Computed values

trigonal NaGeBiTe₃ [P3m1, no. 156], neutral interstitial Bi (Biᵢ), calculated in a cell of 24 atoms
functional: HSE
remark: doubtful
total spin magnetic moment of the cell: 0.500 Bohr magnetons
maximum atom-resolved spin moment: 0.071 Bohr magnetons

orthorhombic FrRbSb₃ [Fmmm, no. 69], Si-on-Sb substitution (Si_Sb) (site 1 of 2), 1 of 18 replaced
functional: HSE
remark: doubtful
total spin magnetic moment of the cell: 1 Bohr magnetons

trigonal Ba₃Au₂Zn₂As₄ [P-3m1, no. 164], Cd-on-Au substitution (Cd_Au), 1 of 6 replaced
functional: HSE
remark: doubtful
total spin magnetic moment of the cell: 0.499 Bohr magnetons
maximum atom-resolved spin moment: 0.041 Bohr magnetons

rhombohedral In₆ReO₁₂ [R-3, no. 148], neutral O vacancy defect (Vac_O) (4-fold site), calculated in a cell of 38 atoms
functional: r²SCAN
total spin magnetic moment of the cell: 2 Bohr magnetons
maximum atom-resolved spin moment: 0.493 Bohr magnetons

rhombohedral K₂SrSnBr₆ [R3, no. 146], Te-on-Br substitution (Te_Br) (site 2 of 2), doped with 16.7% tellurium
functional: PBEsol+D3(BJ)
remark: doubtful
total spin magnetic moment of the cell: 0.500 Bohr magnetons
maximum atom-resolved spin moment: 0.320 Bohr magnetons

monoclinic CoS₂Cl₂ [C2/m, no. 12], P-on-S substitution (P_S) (3-fold site), 1 of 12 replaced
functional: r2SCAN+rVV10
total spin magnetic moment of the cell: 1 Bohr magnetons
maximum atom-resolved spin moment: 0.269 Bohr magnetons

rhombohedral Sr₃Gd₄O₉ [R3, no. 146], neutral Sr vacancy defect (Vac_Sr) (site 1 of 3), calculated in a cell of 32 atoms
functional: r²SCAN
total spin magnetic moment of the cell: 54 Bohr magnetons
maximum atom-resolved spin moment: 6.920 Bohr magnetons

trigonal MnPbTeO₆ [P312, no. 149], F-on-O substitution (F_O), doped with 16.7% fluorine
functional: r2SCAN+rVV10
remark: not the ground state
total spin magnetic moment of the cell: 4 Bohr magnetons
maximum atom-resolved spin moment: 3.692 Bohr magnetons

hexagonal GeSb4Te7 [P-3m1], Mo substituting for Sb (site 2 of 2), 1 in 12
functional: rVV10
total spin magnetic moment of the cell: 3 Bohr magnetons
maximum atom-resolved spin moment: 2.170 Bohr magnetons

monoclinic ZrS₃ [P2₁/m, no. 11], Lu-on-Zr substitution (Lu_Zr), 1 of 8 replaced
functional: MGGAC
total spin magnetic moment of the cell: 1.004 Bohr magnetons
maximum atom-resolved spin moment: 0.096 Bohr magnetons

KAuCl4 [P21/c], Ge substituting for Au (site 1 of 2), 1 in 4
functional: DSH
remark: doubtful: a hybrid seldom loses a moment, so this one has probably kept a false state from its start
total spin magnetic moment of the cell: 0.000 Bohr magnetons
maximum atom-resolved spin moment: 0.000 Bohr magnetons

TaRuFeAl [F-43m], neutral Fe-on-Ta antisite, 32-atom cell
functional: TASK
remark: doubtful: the moment doesn't fit the electron count, so bands are partly filled on this k-mesh
total spin magnetic moment of the cell: 6.778 Bohr magnetons
maximum atom-resolved spin moment: 3.244 Bohr magnetons

HP3-SiS₂, Ga-on-Si substitution (Ga_Si), 1 of 8 replaced
functional: PBEsol+D3(BJ)
remark: doubtful: the moment doesn't fit the electron count, so bands are partly filled on this k-mesh
total spin magnetic moment of the cell: 0.655 Bohr magnetons
maximum atom-resolved spin moment: 0.046 Bohr magnetons

NaCl-type CdSe, Ru-on-Cd substitution (Ru_Cd), doped with 3.7% ruthenium
functional: r²SCAN
remark: doubtful
total spin magnetic moment of the cell: 0.473 Bohr magnetons
maximum atom-resolved spin moment: 0.344 Bohr magnetons

cubic NaCaCoH₆ [F-43m, no. 216], neutral Ca vacancy defect (Vac_Ca), calculated in a cell of 36 atoms
functional: GGA-PBEsol
total spin magnetic moment of the cell: 2 Bohr magnetons
maximum atom-resolved spin moment: 0.474 Bohr magnetons

rhombohedral Sr₃MoO₆ [R-3, no. 148], Sc-on-Sr substitution (Sc_Sr), 1 of 12 replaced
functional: r²SCAN
total spin magnetic moment of the cell: 1 Bohr magnetons
maximum atom-resolved spin moment: 0.532 Bohr magnetons

rhombohedral CdRhF₆ [R-3, no. 148], neutral O at an interstitial site (Oᵢ), calculated in a cell of 32 atoms
functional: r2SCAN+D3(BJ)
total spin magnetic moment of the cell: 4 Bohr magnetons
maximum atom-resolved spin moment: 0.638 Bohr magnetons

Cd5Zn3S6Te2 [R3m], neutral S vacancy (site 5 of 6), 48-atom cell
functional: r2SCAN+D3(BJ)
total spin magnetic moment of the cell: 0.000 Bohr magnetons
maximum atom-resolved spin moment: 0.000 Bohr magnetons

kesterite Cu2ZnGeS4 [I-4], Ta substituting for Cu (site 1 of 2), 1 in 10
functional: r2SCAN+D3(BJ)
remark: doubtful: the moment doesn't fit the electron count, so bands are partly filled on this k-mesh
total spin magnetic moment of the cell: 0.667 Bohr magnetons
maximum atom-resolved spin moment: 0.481 Bohr magnetons

trigonal ZnHfN₂ [P3m1, no. 156], C-on-N substitution (C_N) (6-fold site), 1 of 18 replaced
functional: r²SCAN
remark: doubtful: the moment doesn't fit the electron count, so bands are partly filled on this k-mesh
total spin magnetic moment of the cell: 0.852 Bohr magnetons
maximum atom-resolved spin moment: 0.226 Bohr magnetons

triclinic FeCl₃ [P1, no. 1], Zn-on-Fe substitution (Zn_Fe) (site 1 of 2), 1 of 8 replaced
functional: r2SCAN+D3(BJ)
total spin magnetic moment of the cell: 4 Bohr magnetons
maximum atom-resolved spin moment: 3.837 Bohr magnetons

tetragonal MgTl₂SiSe₄ [I-42m, no. 121], Bi-on-Se substitution (Bi_Se), 1 of 16 replaced
functional: DSH
total spin magnetic moment of the cell: 1 Bohr magnetons
maximum atom-resolved spin moment: 0.292 Bohr magnetons

rhombohedral Al₄B₃P₃As₄ [R3m, no. 160], neutral P vacancy defect (Vac_P) (site 1 of 3), calculated in a cell of 56 atoms
functional: r2SCAN+D4
remark: doubtful
total spin magnetic moment of the cell: 1 Bohr magnetons

orthorhombic CdZn₃O₄ [Pmm2, no. 25], Ni-on-Zn substitution (Ni_Zn) (site 2 of 2), 1 of 12 replaced
functional: HLE17
total spin magnetic moment of the cell: 1.998 Bohr magnetons
maximum atom-resolved spin moment: 1.554 Bohr magnetons